Task: estimate the DD-PBE0 result for a substitutional fluorine impurity (F_O) in an amorphous oxide of In and Ga in the atomic ratio 2:1 (parent site O, CN = 3: Ga (1.85 Å), In (2.07 Å), In (2.11 Å)) (remark: a learned potential made the glass; not checked against measurements; one site in one model; may include the glass's own relaxation).
Answer: transition level below conduction band (+1/-1) -0.83 eV

Task: estimate the ωB97M-V/C-PCM//B3LYP-D4 result for the aqueous cleavage of the Ti-N bond of Ti(OH)3-NHTi(OH)3 (a cluster model of the oxidised surface of a nitride of Ti) by HF2⁻ with NH4⁺ (reactants plus 3 explicit H2O, preformed etchant complex conc. 1 M, incoming group attaches to the metal first) (remark: this method missed its lab check; includes the metal's uptake of water; the metal may hold too few waters; forms with a further bridge, which can be much lower, were left out).
Answer: Gibbs energy of the product complex relative to the separated reactants (25 °C) -118.4 kJ/mol

Q: What does r2SCAN+rVV10//rev-vdW-DF2 give for SiF2I(ads) → SiFI(ads) + F(ads) on hexagonal MoSi2(10-11) (Si termination) (remark: the same calculation in rev-vdW-DF2 missed its lab check)?
A: The activation barrier from the adsorbed reactant is 0.28 eV.

Q: What does PBEsol ΔSCF on HSE06 geometries give for a Hf atom (bonded to 5 O at 1.91 to 2.16 Å; 1.8 Å into the amorphous HfO2 from the SiO2/HfO2 interface nearest the channel's lower face) in a stack of HfO2/SiO2 (IL)/Si(110) (remark: atoms' shifts narrowly missed their lab check; one small model of the interface; a final state kept from drawing electrons into an empty level; the frozen core made Hf's shifts 21% too large in test molecules)?
A: The core-level Hf 4f binding-energy shift (relative to the mean line inside the amorphous HfO2) is 0.76 eV, the initial-state part of the Hf 4f shift (relative to the mean line inside the amorphous HfO2) is 0.62 eV and the final-state (screening) part of the Hf 4f shift (relative to the mean line inside the amorphous HfO2) is 0.14 eV.

Task: estimate the LAK on r2SCAN geometries result for an In atom (neighbours O at 2.11, 2.12, 2.14, 2.14 and 2.36 Å; nearest metal Ga at 3.03 Å; 5.39 Å from the defect) at an O vacancy holding one H (charge 0; as H on metal; the missing O was bonded to 1 In, 1 Ga and 1 Zn; nearest metals Zn at 1.7 Å, Ga at 1.9 Å, In at 2.8 Å, Ga at 3.2 Å and Zn at 3.7 Å) in amorphous InGaZnO4 of low density (4.75 g/cm³) (remark: not checked against measurements; a learned potential made the glass; it may ionize in a larger cell; the isotropic part lacks core polarization; this form is never the stable one in HSE06).
Answer: isotropic ¹¹⁵In hyperfine coupling 330 MHz, principal ¹¹⁵In hyperfine value (smallest in size) 324 MHz, principal ¹¹⁵In hyperfine value (middle in size) 324 MHz and principal ¹¹⁵In hyperfine value (largest in size) 343 MHz

Q: What does B3LYP-D4/C-PCM with 12 explicit outer waters give for [Co(HSO4)(H2O)5]+ in water (octahedral, quartet, ligand bound by 1 sulfuryl O, protonated at sulfuryl O; ligand, in any protonation state: sulfate)?
A: The mean bond length from Co to the ligand's sulfuryl O is 2.137 Å, the mean bond length from Co to water is 2.136 Å, the number of hydrogen bonds donated to the outer waters is 10 and the number of hydrogen bonds accepted from the outer waters is 6.

Q: What does rev-vdW-DF2//r2SCAN+rVV10 give for the reaction O-H* + Ta(NMe2)5 → O-Ta(NMe2)4* + HNMe2 (Ta(NMe2)5 = pentakis(dimethylamido)tantalum) at a full inhibitor layer of (dimethylamino)trimethylsilane (bound by SiMe3(NMe2) + H* → SiC3H9* + C2H7N; 2.8 per nm²), less one molecule per cell, on amorphous SiO2 with 4.1 OH per nm² (1.45 nm² cell) (remark: not checked against measurements; one patch of a glass that a learned potential made; the slab has a lower form)?
A: The transition-state energy (relative to the separated reactants) is 0.07 eV, the activation barrier (from the adsorbed state) is 0.68 eV, the shift of the transition-state energy by the inhibitor (inhibited less uninhibited surface, each at its best site) is 1.17 eV, the reaction energy (from the separated reactants to the adsorbed products) is -0.49 eV and the reaction energy (from the separated reactants to the separated products) is -0.27 eV.

Q: What does r2SCAN+rVV10 give for a Si atom (in H7NSi3; bonded to 3 H and N, and to 2 W of the surface) of reacted trisilylamine (split into H8NSi3 (on W) and H (on W)) on bare (110)-oriented tungsten surface (surface coverage 0.88 nm⁻²) (remark: other products may be lower)?
A: The shortest bond length Si-H is 1.48 Å, the longest bond length Si-H is 1.70 Å, the bond length Si-N is 1.81 Å, the bond length Si-W (to the surface) is 2.57 Å and the height above the adsorbate-free surface's top heavy atom is 2.0 Å.